Within DFT (r2SCAN), hexagonal Zr₃₂Al₄Ga₄CN₂₄ (P6̄m2) (treated as non-magnetic) is found to have an atomic volume of 14.0 Å3/atom.
Within RPBE, the (103) surface plane of tetragonal SnIn₆Pt₂Pr (I4/mmm) is found to have a vacuum work function of 3.42 eV.
chalcopyrite BeSiAs2 (I-42d) was studied in r2SCAN+rVV10, where its Wulff shape elongation equals 1.04, its flatness of the equilibrium crystal shape equals 1, its Wulff area fraction of the main facet family equals 39 %, its ⟨γ⟩_Wulff equals 1.206 J/m², its ΔEf (5 nm particle) equals -0.116 eV/atom and its ECS sphericity equals 0.94.
monoclinic Ti₄CaSr₃O₁₂ (Pm) was studied in DFT (r2SCAN), where its incompressibility equals 152 GPa.
rhombohedral SnZrO₃ (R3̄) (wavelength: 266, thickness: 1000, diameter: 30, bias: 2, gap: HSE06, bands: semilocal) was studied in a photodiode's simulation (drift-diffusion, with HSE06's gap and AMSET on r2SCAN's bands), where its quantum efficiency η at λ = 266 nm equals 100 %.
Within RPBE, the (010) surface of Cu2MgSiTe3S (Cm) (remark: on (010), next to Cu, Mg and Te) is found to have an E_ads(dissociated H₂, adjacent fragments, RPBE) of 0.58 eV.
monoclinic HfSc₃O₆ (P2₁/m) was studied in DFT (r2SCAN), where its shear modulus G equals 94 GPa and its E-modulus equals 244 GPa.
Within r2SCAN+rVV10, the (110) surface plane of cubic Bi₃Ga₄As (P4̄3m) is found to have an E_surf of 0.54 J/m².
Within the study of a defect (r2SCAN, against HSE06's band edges), interstitial As (Asᵢ) in monoclinic Mo₄Lu₂O₁₅ (P2₁/c) is found to have a formation energy of the defect with the Fermi level at mid-gap, under growth conditions that favour it of 1.68 eV and a formation energy of the interstitial with the Fermi level at midgap, referenced to the pure element of 0.65 eV.
Within the study of adsorption in HSE06+D4 (starting from r2SCAN's structures), the (110) surface plane of orthorhombic V₃CaO₆ (Immm) is found to have an E_ads(H) from HSE06+D4 of 0.81 eV.
Within DFT (PBEsol), cubic Mg₂Si is found to have an incompressibility of 56 GPa. Experiment gives Mg2Si (Fm-3m) a bulk modulus of 57 GPa.
Within HSE06 with spin-orbit coupling where it matters, at 300 K, tetragonal ordered Mg₀.₂Cd₀.₈Te (I4̄m2) is found to have a HSE06 density-of-states hole mass mdh of 0.73 m_0.